With DFT (PBE), we obtain for ferroelectric LiNbO3 [R3c] an a-axis lattice constant of 5.183 angstrom, a c lattice constant of 14.00 angstrom, a ρ of 4.524 g/cm3, an average nearest-neighbor distance of 1.923 angstrom and a mean bond length at the Nb site for 3-fold coordination of 1.884 angstrom. In the lab, it shows a = 5.147, c = 13.862 Å (hexagonal) and a density of 4.7 g/cm³ (point group 3m, single crystal). With DFT (PBEsol), we obtain for rock-salt ZrC [Fm-3m, no. 225] an a-axis lattice constant of 4.671 angstrom, a ρ of 6.726 g/cm3, an average nearest-neighbor distance of 2.336 angstrom and a mean bond length at the Zr site for 6-fold coordination of 2.336 angstrom. As measured, ZrC (Fm-3m) has a = 4.683 Å (NaCl type, 296 K) and a density of 6.59 g/cm³ (B1 (NaCl)). Calculations on an iridium-for-ruthenium substitution in tetragonal RuNiSi4 [P4/mmm, no. 123] (1-in-4 replacement) with DFT (PBE) yield an a-axis lattice constant of 3.918 angstrom, a c lattice constant of 5.606 angstrom, an avg. dopant–NN distance (8 neighbors) of 2.473 angstrom and a lattice volume change on a per-atom basis of 0.489 %. Calculations on Sn2S3Se [Imm2] with DFT (PBEsol) yield an a-axis lattice constant of 7.352 angstrom, a lattice parameter b of 7.459 angstrom and a c lattice constant of 10.45 angstrom. With DFT (r2SCAN), we obtain for orthorhombic PbSnSSe [Pmm2, no. 25] an a-axis lattice constant of 4.205 angstrom, a lattice parameter b of 6.000 angstrom and a c lattice constant of 4.408 angstrom. Calculations on rhombohedral ordered LiTa0.5Nb0.5O3 [R3, no. 146] with DFT (PBEsol) yield an a-axis lattice constant of 5.201 angstrom and a c lattice constant of 14.19 angstrom. With DFT (PBE), we obtain for Ca substituting for Y in YCrO4 [I41/a] (1 in 4) an a-axis lattice constant of 5.046 angstrom, a c lattice constant of 11.41 angstrom, an avg. dopant–NN distance (8 neighbors) of 2.453 angstrom and a lattice volume change on a per-atom basis of 1.034 %. Calculations on Mg2SnSe3 [Immm] with DFT (r2SCAN) yield an a-axis lattice constant of 3.981 angstrom, a lattice parameter b of 5.770 angstrom and a c lattice constant of 12.07 angstrom. Calculations on cubic Ti4PdPt3Sn4 [P-43m, no. 215] with DFT (r2SCAN) yield an a-axis lattice constant of 6.189 angstrom, a ρ of 9.512 g/cm3, an average nearest-neighbor distance of 2.663 angstrom and a mean bond length at the Sn site for 4-fold coordination of 2.680 angstrom. Calculations on monoclinic ordered In0.4Ga0.6P [Cm, no. 8] with DFT (PBE) yield an a-axis lattice constant of 6.950 angstrom, a lattice parameter b of 20.16 angstrom and a c lattice constant of 4.010 angstrom. Calculations on Te substituting for Bi in Ga2SbBi [R3m] (25% Te) with DFT (PBE) yield an a-axis lattice constant of 4.482 angstrom, a c lattice constant of 22.11 angstrom, an avg. dopant–NN distance (4 neighbors) of 2.821 angstrom and a lattice volume change on a per-atom basis of 1.051 %. With DFT (PBEsol), we obtain for rhombohedral Li2AuAlAs2 [R3m, no. 160] an a-axis lattice constant of 4.252 angstrom and a c lattice constant of 20.71 angstrom.